Computed values

substitutionally Sc-doped Σ5 (210)[001] symmetric tilt GB in fcc Cu, 1 Sc per 0.14 nm² of GB, tension ⊥ GB, 0 K, fixed lateral cell, 30-site bicrystal, min. lateral size 3.6 Å, GB–GB distance 12 Å
functional: r²SCAN
remark: not checked against measurements; the boundary with Sc gave way in part first, so it may depend much on the loading steps
gain in theoretical tensile strength over the clean boundary (negative if weakened): -32.0 %